First-principles data

NaBrO3 (P213) (at 300 K) was studied in r²SCAN, where its frequency below which phonons contribute 50% of κ$_{L}$ equals 40 cm^-1 and its frequency below which phonons contribute 90% of κ$_{L}$ equals 87 cm^-1.

Within r²SCAN, δ′-Ti$_{2}$N (I4$_{1}$/amd) (temperature: 300 K) is found to have a frequency below which phonons contribute 50% of κ$_{L}$ of 110 cm^-1 and a frequency below which phonons contribute 90% of κ$_{L}$ of 215 cm^-1.

cubic K$_{3}$SbS$_{3}$ (P2$_{1}$3) (temperature: 300 K) was studied in r2SCAN+rVV10, where its frequency below which phonons contribute 50% of κ$_{L}$ equals 26 cm^-1 and its frequency below which phonons contribute 90% of κ$_{L}$ equals 71 cm^-1.

Within r²SCAN, tetragonal Pd$_{2}$La$_{2}$O$_{5}$ (P4$_{2}$/m) (temperature: 300 K) is found to have a frequency below which phonons contribute 50% of κ$_{L}$ of 53 cm^-1 and a frequency below which phonons contribute 90% of κ$_{L}$ of 150 cm^-1.

Within r²SCAN, monoclinic Gd$_{3}$ONSe$_{2}$ (C2/m) (temperature: 300 K) is found to have a frequency below which phonons contribute 50% of κ$_{L}$ of 49 cm^-1 and a frequency below which phonons contribute 90% of κ$_{L}$ of 130 cm^-1.

Within r²SCAN, α-Co (P6$_{3}$/mmc) (temperature: 600 K) is found to have a frequency below which phonons contribute 50% of κ$_{L}$ of 155 cm^-1 and a frequency below which phonons contribute 90% of κ$_{L}$ of 219 cm^-1.

triclinic Cr$_{3}$Sr$_{2}$O$_{8}$ (P$\bar{1}$) (temperature: 600 K) was studied in r2SCAN+U, where its frequency below which phonons contribute 50% of κ$_{L}$ equals 60 cm^-1 and its frequency below which phonons contribute 90% of κ$_{L}$ equals 206 cm^-1.

Within r2SCAN+rVV10, orthorhombic BaAsF (Cmcm) (temperature: 300 K) is found to have a frequency below which phonons contribute 50% of κ$_{L}$ of 56 cm^-1 and a frequency below which phonons contribute 90% of κ$_{L}$ of 101 cm^-1.

Within r2SCAN+U, monoclinic FeLiP$_{2}$O$_{7}$ (P2$_{1}$) (temperature: 300 K) is found to have a frequency below which phonons contribute 50% of κ$_{L}$ of 60 cm^-1 and a frequency below which phonons contribute 90% of κ$_{L}$ of 156 cm^-1.

Within r²SCAN, Sn3O4 (P42/mbc) (at 300 K) is found to have a frequency below which phonons contribute 50% of κ$_{L}$ of 36 cm^-1 and a frequency below which phonons contribute 90% of κ$_{L}$ of 165 cm^-1.

Within r²SCAN, La5B4N9 (Pbcm) (at 300 K) is found to have a frequency below which phonons contribute 50% of κ$_{L}$ of 51 cm^-1 and a frequency below which phonons contribute 90% of κ$_{L}$ of 145 cm^-1.

monoclinic AlScO$_{3}$ (P2$_{1}$/m) (temperature: 300 K) was studied in r²SCAN, where its frequency below which phonons contribute 50% of κ$_{L}$ equals 97 cm^-1 and its frequency below which phonons contribute 90% of κ$_{L}$ equals 253 cm^-1.

Within r2SCAN+U, Cu2AlCrO4 (P-3m1) (at 600 K) is found to have a frequency below which phonons contribute 50% of κ$_{L}$ of 127 cm^-1 and a frequency below which phonons contribute 90% of κ$_{L}$ of 325 cm^-1.

Within r2SCAN+rVV10, tetragonal GaInAg$_{2}$Se$_{4}$ (I$\bar{4}$) (temperature: 300 K) is found to have a frequency below which phonons contribute 50% of κ$_{L}$ of 32 cm^-1 and a frequency below which phonons contribute 90% of κ$_{L}$ of 88 cm^-1.

orthorhombic CaLiAs (Pnma) (temperature: 300 K) was studied in r²SCAN, where its frequency below which phonons contribute 50% of κ$_{L}$ equals 78 cm^-1 and its frequency below which phonons contribute 90% of κ$_{L}$ equals 133 cm^-1.

Within r2SCAN+rVV10, Gd2GeI2 (P-3m1) (at 300 K) is found to have a frequency below which phonons contribute 50% of κ$_{L}$ of 44 cm^-1 and a frequency below which phonons contribute 90% of κ$_{L}$ of 102 cm^-1.

Zn$_{2}$SiO$_{4}$ phase II (temperature: 300 K) was studied in r²SCAN, where its frequency below which phonons contribute 50% of κ$_{L}$ equals 60 cm^-1 and its frequency below which phonons contribute 90% of κ$_{L}$ equals 143 cm^-1.

Within r2SCAN+U, CaMnSnO4 (Imma) (at 300 K) is found to have a frequency below which phonons contribute 50% of κ$_{L}$ of 59 cm^-1 and a frequency below which phonons contribute 90% of κ$_{L}$ of 194 cm^-1.

Within r²SCAN, monoclinic Al$_{2}$GaN$_{3}$ (Cc) (temperature: 600 K) is found to have a frequency below which phonons contribute 50% of κ$_{L}$ of 107 cm^-1 and a frequency below which phonons contribute 90% of κ$_{L}$ of 277 cm^-1.

Within r²SCAN, orthorhombic IrCa$_{3}$N$_{3}$ (Cmcm) (temperature: 300 K) is found to have a frequency below which phonons contribute 50% of κ$_{L}$ of 59 cm^-1 and a frequency below which phonons contribute 90% of κ$_{L}$ of 177 cm^-1.

orthorhombic SnMgAsP (I2$_{1}$2$_{1}$2$_{1}$) (temperature: 300 K) was studied in r2SCAN+rVV10, where its frequency below which phonons contribute 50% of κ$_{L}$ equals 40 cm^-1 and its frequency below which phonons contribute 90% of κ$_{L}$ equals 90 cm^-1.

Within r²SCAN, CeScS3 (Pnma) (at 600 K) is found to have a frequency below which phonons contribute 50% of κ$_{L}$ of 49 cm^-1 and a frequency below which phonons contribute 90% of κ$_{L}$ of 232 cm^-1.

LiPdGaF6 (P-31c) (at 600 K) was studied in r²SCAN, where its frequency below which phonons contribute 50% of κ$_{L}$ equals 59 cm^-1 and its frequency below which phonons contribute 90% of κ$_{L}$ equals 126 cm^-1.

Within r²SCAN, orthorhombic GaSc$_{3}$O$_{6}$ (Cmc2$_{1}$) (temperature: 300 K) is found to have a frequency below which phonons contribute 50% of κ$_{L}$ of 84 cm^-1 and a frequency below which phonons contribute 90% of κ$_{L}$ of 231 cm^-1.

orthorhombic AlCuLa$_{2}$S$_{5}$ (Cmc2$_{1}$) (temperature: 300 K) was studied in r²SCAN, where its frequency below which phonons contribute 50% of κ$_{L}$ equals 49 cm^-1 and its frequency below which phonons contribute 90% of κ$_{L}$ equals 164 cm^-1.

orthorhombic Au$_{2}$BaP$_{4}$ (Fddd) (temperature: 600 K) was studied in r²SCAN, where its frequency below which phonons contribute 50% of κ$_{L}$ equals 109 cm^-1 and its frequency below which phonons contribute 90% of κ$_{L}$ equals 230 cm^-1.

Within r2SCAN+rVV10, monoclinic RbSb$_{2}$ (C2/m) (temperature: 300 K) is found to have a frequency below which phonons contribute 50% of κ$_{L}$ of 30 cm^-1 and a frequency below which phonons contribute 90% of κ$_{L}$ of 74 cm^-1.

alpha-MnS (Fm-3m) (at 300 K) was studied in r²SCAN (remark: These force constants put the top of the spectrum at 303 cm⁻¹, where frozen waves give 320, so the fit is doubtful), where its frequency below which phonons contribute 50% of κ$_{L}$ equals 49 cm^-1 and its frequency below which phonons contribute 90% of κ$_{L}$ equals 171 cm^-1.

Within r²SCAN, rhombohedral MoTeO$_{6}$ (R$\bar{3}$) (temperature: 600 K) is found to have a frequency below which phonons contribute 50% of κ$_{L}$ of 97 cm^-1 and a frequency below which phonons contribute 90% of κ$_{L}$ of 186 cm^-1.

Within r²SCAN, tetragonal TaO$_{2}$ (I4$_{1}$/a) (temperature: 600 K) is found to have a frequency below which phonons contribute 50% of κ$_{L}$ of 65 cm^-1 and a frequency below which phonons contribute 90% of κ$_{L}$ of 229 cm^-1.

Within r²SCAN, YBiO4 (P21/c) (at 300 K) is found to have a frequency below which phonons contribute 50% of κ$_{L}$ of 52 cm^-1 and a frequency below which phonons contribute 90% of κ$_{L}$ of 189 cm^-1.

zinc-blende AlAs (F-43m) (at 600 K) was studied in r²SCAN, where its frequency below which phonons contribute 50% of κ$_{L}$ equals 80 cm^-1 and its frequency below which phonons contribute 90% of κ$_{L}$ equals 126 cm^-1.